a-SiO2 with 4.1 surface OH sites per nm², band of the bend of OH bonded to Si (mixed with the antisymmetric Si-O stretch of OH bonded to Si; the 3rd highest in wavenumber of 3 such; one mode per cell) at the reacting site after the step (O)2Hf(NEtMe)2* + H2O → (O)2Hf(NEtMe)(OH)* + HNEtMe (earlier: Hf(NEtMe)4 binds at O-H and loses NEtMe as HNEtMe, then the grafted group loses NEtMe as HNEtMe to another O-H), 1.5 nm² supercell; r2SCAN+rVV10 (remark: one small patch, and a learned potential made the glass; the product may have lower forms); share of the named motion in the band 74 %
Ir(EtCp)(CO)2 adsorbed on Ir(111) precovered with 1.9 (EtCp) per nm², 1.61 nm² surface supercell; r2SCAN+rVV10//rev-vdW-DF2 (remark: the same calculation in rev-vdW-DF2 missed its lab check on clean surfaces; an adsorbate's ring lies on the surface, and has nearly left its metal); adsorption energy (negative if bound) -3.53 eV; change in adsorption energy from the clean surface (positive if weaker) 0.69 eV
the Σ3 (110) twist grain boundary in bcc Mo, pulled along its normal at 0 K with the lateral lattice held, 39-site bicrystal 2.7 Å across at its narrowest with boundaries 15 Å apart, 450 eV cutoff, strain counted from the clean bicrystal's length, tension positive; PBEsol (remark: not fully relaxed); normal stress (at 19.5% strain) 25.7 GPa; normal stress (at 21% strain) 27.8 GPa
amorphous In-Ga-Zn oxide (In:Ga:Zn = 5:1:6), Zn atom (bonded to 4 O; to 5 O without the defect; 3.89 Å from the defect) at interstitial H (charge -1; as a hydroxyl; nearest metals In at 2.6 Å, In at 2.6 Å, In at 2.6 Å, Ga at 2.7 Å and Zn at 2.9 Å); r2SCAN (remark: not checked against measurements; a learned potential made the glass; it may ionize in a larger cell; metals trap two of the electrons, and in HSE06 such forms are almost never as stable as charge +1; includes a lasting rearrangement of the glass; without the cell's charged background, about 0.2 eV higher per unit of positive charge; with the core hole its sign may differ); initial-state Zn 1s binding-energy shift (relative to its element's mean in the defect-free film) 0.19 eV; initial-state Zn 1s binding-energy shift (relative to the same atom without the defect) 0.21 eV